First-principles data

[DFT-r2SCAN] Cu2AsO5 (Cmcm): electron effective mass along b = 1.6 m0, me*[100] = 5.2 m0, electron effective mass along the c axis = 5.4 m0